Calculated properties

compound	symmetry	case	method	result
CaY2S4	Pnma	-	r2SCAN+rVV10	magnetic moment 0.00 μB per atom
spinel CdCo2O4	-	(100) surface, spin-restricted	r2SCAN+U	ionization energy 5.33 eV
Y3Te4	No. 160	-	vdW-DF-cx	formation energy -1.38 eV per atom
Mg2ZnTe3	No. 9	-	r²SCAN	lattice thermal conductivity in its best direction at 300 K by the Boltzmann equation in r2SCAN 11.47 W/(m K)
Ag4Sn3Se8	No. 166	(11-26) surface	r2SCAN+rVV10	surface energy 0.48 J/m²
TiS5	No. 63	-	r2SCAN+D4	calculated band gap 0.00 eV
Ti4ON3	Pm-3m	-	r²SCAN	spread of the superconducting gap over the Fermi surface in r2SCAN, with any correction for spin-orbit coupling 46 %; London penetration depth without defects in r2SCAN, with any correction for spin-orbit coupling 38 nm; coherence length without defects in r2SCAN, with any correction for spin-orbit coupling 16 nm; product of λ and the phonons' mean square energy in r2SCAN, with any correction for spin-orbit coupling 1257 meV²; logarithmic mean energy of the phonons that couple in r2SCAN, with any correction for spin-orbit coupling 24.9 meV
Sr2IrGa	No. 160	-	r²SCAN	bulk modulus 29 GPa
K2BeSnTe4	No. 121	-	HSE06	calculated band gap 1.45 eV
Sc2SiI2	No. 166	-	r²SCAN	volume 29.2 Å³ per atom
Ca7LaN3	P3m1	-	rev-vdW-DF2	formation energy -0.72 eV per atom
Na4Sn5O12	P-1	-	HSE06	calculated band gap 3.26 eV